DFT results

* HCO on the (110) surface of molybdenum precovered with 8.9 chlorine atoms per nm², A = 1.12 nm²: rev-vdW-DF2 (remark: this method missed its lab check on clean surfaces) ΔE_form with CH4, H2O and H2 gases as the energy reference 1.69 eV, ΔE_ads relative to the clean surface (positive = weaker adsorption) 1.50 eV
* surface-bound NbCl on silicon-terminated NbSi2(10-12): r²SCAN+rVV10//rev-vdW-DF2 (remark: the same calculation in rev-vdW-DF2 missed its lab check) energy of formation from Nb(s), HCl(g) and H2(g) -2.17 eV
* N on O's site in amorphous InGaZnO4 of low density (5.24 g/cm³), at an O site originally bonded to Zn at 2.02 Å, Zn at 2.04 Å, In at 2.22 Å, In at 2.23 Å, Fermi level at the conduction band minimum, against ½N2 and ½O2: HISS (remark: a learned potential made the glass; not checked against measurements, and a related check on crystals missed; a single hole may be bound too weakly; one site in one model) defect formation energy, q = 0 4.96 eV
* a Ge vacancy near the interface of SiO2 on Si0.75Ge0.25(001) strained to Si, 6.3 Å into the Si0.75Ge0.25 from interface 1, at a site bonded to 1 Ge + 3 Si, Fermi level at the VBM of Si0.75Ge0.25, against Ge: DFT-r2SCAN (remark: one site in one model; not checked against measurements) formation energy (q = 0) 3.72 eV, formation energy (q = -1) 3.91 eV
* CHC on Rh(111): RPBE//rev-vdW-DF2 (remark: the same calculation in rev-vdW-DF2 missed its lab check) E_form using CH4 gas and H2 gas as references 3.20 eV
* PF on Co(0001): r²SCAN+rVV10//rev-vdW-DF2 (remark: the same calculation in rev-vdW-DF2 missed its lab check) ΔE_form with HF, PH3 and H2 gases as the energy reference -1.63 eV
* interstitially incorporated N2 molecule in amorphous indium-gallium oxide (In:Ga molar ratio of 1:1), relative to N2 gas with EF at the conduction band minimum, for a void-adjacent site whose q = 0 configuration is molecular N2 with neither N metal-bound: DFT-r2SCAN (remark: a learned potential made the glass; not checked against measurements; without dispersion; one site in one model) defect formation energy, q = 0 0.63 eV
* Al(CH3)2 on Ru(10-11): rev-vdW-DF2 (remark: this method missed its lab check; some starts fell apart, so it may be short-lived) energy of formation from Al(s), CH4(g) and H2(g) -0.77 eV
* CHCHC on the Si-terminated PtSi(011) surface (axes b < a < c): r²SCAN+rVV10//rev-vdW-DF2 (remark: the same calculation in rev-vdW-DF2 missed its lab check) E_form using CH4 gas and H2 gas as references 5.26 eV
* substitutional Cl on the O site in amorphous In-Zn-O (In:Zn = 1:2), O site originally coordinated by two Zn (1.96, 2.03 Å) and two In (2.06, 2.46 Å), Fermi level at the CBM, relative to ½Cl2 and ½O2: DFT-HSE06 (remark: a learned potential made the glass; not checked against measurements; one site in one model; a lower form of another sort isn't counted) defect formation energy, q = +1 1.05 eV
* atomic Al adsorbed on Al/Co-terminated CoAl(110): optB88-vdW//rev-vdW-DF2 (remark: the same calculation in rev-vdW-DF2 missed its lab check) formation energy, Al(s) reference -0.60 eV
* a-InGaZnO (In:Ga:Zn = 1:2:1) with one O atom replaced by N, at an O site with original Ga–O bond lengths of 1.82, 1.85 and 2.09 Å, EF at the CBM, referenced to ½N2 and ½O2: DFT-HSE06 (remark: a learned potential made the glass; not checked against measurements, and a related check on crystals missed; one site in one model; includes a lasting rearrangement of the glass) defect formation energy, q = +1 4.55 eV